First-principles data

Cd2PtBr8 [C2/m, No. 12] by r2SCAN+rVV10 → b-axis hole effective mass 2.0 mₑ, hole effective mass at 24° from [101] 2.2 mₑ, hole effective mass at 14° from [10−1] 8.7 mₑ
ordered BaPt3As0.5P0.5 [R-3m, No. 166] by DFT-r2SCAN → arsenic 4p occupation number per atom 3.7, barycentre of the filled part of the As 4p band referenced to the Fermi energy -4.85 eV, phosphorus 3p occupation number per atom 3.7, barycentre of the filled part of the P 3p band referenced to the Fermi energy -5.60 eV
La3AgZn [Cmcm] by DFT-r2SCAN → bulk modulus 37.2 GPa
Ra2ScWO6 [R-3m] by r2SCAN+U shifted to the HSE06 gap → refractive index n (λ → ∞) 2.43, high-frequency dielectric constant 5.89, real part of the complex refractive index at 589 nm 2.08, long-wavelength birefringence 0.112, optical anisotropy Δn (589 nm) 0.171, direct absorption onset at α = 1 μm⁻¹ 1.19 eV